DFT results

Task: estimate the DFT-r2SCAN result for Sc on Al's site next to interstitial H in wurtzite AlN (P63mc) (charge +1, Cs symmetry, atom: the defect's H, with 1 N as neighbours).
Answer: single-atom (Einstein) wavenumber (stiffest axis, with all other atoms held) 3167 cm-1, single-atom (Einstein) wavenumber (middle axis, with all other atoms held) 955 cm-1 and single-atom (Einstein) wavenumber (softest axis, with all other atoms held) 927 cm-1

Task: estimate the DFT-r2SCAN result for N_i–N_i in monoclinic hafnia (No. 14) (charge -2, at a 3-fold site of O, C1 symmetry, atom: one of the defect's two N, with 1 N and 3 Hf as neighbours).
Answer: single-atom (Einstein) wavenumber (stiffest axis, with all other atoms held) 1142 cm-1, single-atom (Einstein) wavenumber (middle axis, with all other atoms held) 678 cm-1 and single-atom (Einstein) wavenumber (softest axis, with all other atoms held) 494 cm-1

Task: estimate the DFT-r2SCAN result for P_Si–F_C in 4H-silicon carbide (No. 186) (4H polytype, charge 0, C1 symmetry, atom: the defect's F, with 2 Si as neighbours).
Answer: single-atom (Einstein) wavenumber (stiffest axis, with all other atoms held) 659 cm-1, single-atom (Einstein) wavenumber (middle axis, with all other atoms held) 249 cm-1 and single-atom (Einstein) wavenumber (softest axis, with all other atoms held) 205 cm-1

Task: estimate the DFT-r2SCAN result for Ge on Ga's site next to interstitial H in wurtzite GaN (P63mc) (charge 0, Cs symmetry, atom: the defect's H, with 1 Ge and 2 Ga as neighbours).
Answer: single-atom (Einstein) wavenumber (stiffest axis, with all other atoms held) 1700 cm-1, single-atom (Einstein) wavenumber (middle axis, with all other atoms held) 1360 cm-1 and single-atom (Einstein) wavenumber (softest axis, with all other atoms held) 1241 cm-1

Q: What does DFT-r2SCAN give for Vac_In–Si_Ga in IGZO (InGaZnO4) (No. 10) (Ga and Zn ordered in rows, charge -2, C1 symmetry, atom: the defect's Si, with 4 O as neighbours)?
A: The single-atom (Einstein) wavenumber (stiffest axis, with all other atoms held) is 638 cm-1, the single-atom (Einstein) wavenumber (middle axis, with all other atoms held) is 631 cm-1 and the single-atom (Einstein) wavenumber (softest axis, with all other atoms held) is 587 cm-1.

Q: What does DFT-r2SCAN give for C_O–C_Al in sapphire (aluminum oxide) (charge -1, C1 symmetry, atom: one of the defect's two C, with 1 C and 2 O as neighbours)?
A: The single-atom (Einstein) wavenumber (stiffest axis, with all other atoms held) is 1221 cm-1, the single-atom (Einstein) wavenumber (middle axis, with all other atoms held) is 763 cm-1 and the single-atom (Einstein) wavenumber (softest axis, with all other atoms held) is 671 cm-1.

Task: estimate the DFT-r2SCAN result for Sb_Si–S_Si in diamond cubic silicon (charge 0, C3v symmetry, atom: the defect's S, with 3 Si as neighbours) (remark: a nearby empty level may soften the modes too much).
Answer: single-atom (Einstein) wavenumber (stiffest axis, with all other atoms held) 271 cm-1, single-atom (Einstein) wavenumber (middle axis, with all other atoms held) 267 cm-1, single-atom (Einstein) wavenumber (softest axis, with all other atoms held) 182 cm-1 and single-atom (Einstein) wavenumber (stiffest axis, with all other atoms held, 64-site cell) 260 cm-1

Task: estimate the DFT-r2SCAN result for P_Si–O_N in beta-silicon nitride (charge -2, C1 symmetry, atom: the defect's O, with 2 Si as neighbours).
Answer: single-atom (Einstein) wavenumber (stiffest axis, with all other atoms held) 902 cm-1, single-atom (Einstein) wavenumber (middle axis, with all other atoms held) 524 cm-1 and single-atom (Einstein) wavenumber (softest axis, with all other atoms held) 352 cm-1

Q: What does DFT-r2SCAN give for N_O–C_O in quartz (silicon dioxide) (No. 154) (charge +1, C1 symmetry, atom: the defect's N, with 1 C and 2 Si as neighbours)?
A: The single-atom (Einstein) wavenumber (stiffest axis, with all other atoms held) is 999 cm-1, the single-atom (Einstein) wavenumber (middle axis, with all other atoms held) is 729 cm-1 and the single-atom (Einstein) wavenumber (softest axis, with all other atoms held) is 476 cm-1.

Q: What does DFT-r2SCAN give for Nb_Zr–C_O in monoclinic zirconium dioxide (charge -1, at a 4-fold site of O, C1 symmetry, atom: the defect's C, with 1 Nb, 3 Zr and 3 O as neighbours)?
A: The single-atom (Einstein) wavenumber (stiffest axis, with all other atoms held) is 827 cm-1, the single-atom (Einstein) wavenumber (middle axis, with all other atoms held) is 598 cm-1 and the single-atom (Einstein) wavenumber (softest axis, with all other atoms held) is 551 cm-1.

Task: estimate the DFT-r2SCAN result for N on O's site in β-Ga2O3 (C2/m) (charge -1, at a 4-fold site of O, Cs symmetry, atom: the defect's N, with 4 Ga as neighbours).
Answer: single-atom (Einstein) wavenumber (stiffest axis, with all other atoms held) 792 cm-1, single-atom (Einstein) wavenumber (middle axis, with all other atoms held) 619 cm-1 and single-atom (Einstein) wavenumber (softest axis, with all other atoms held) 571 cm-1

Task: estimate the DFT-r2SCAN result for Si_Ge–N_Ge in diamond-cubic germanium (at the measured lattice, charge +1, C3v symmetry, atom: the defect's Si, with 1 N and 3 Ge as neighbours).
Answer: single-atom (Einstein) wavenumber (stiffest axis, with all other atoms held) 336 cm-1, single-atom (Einstein) wavenumber (middle axis, with all other atoms held) 335 cm-1 and single-atom (Einstein) wavenumber (softest axis, with all other atoms held) 335 cm-1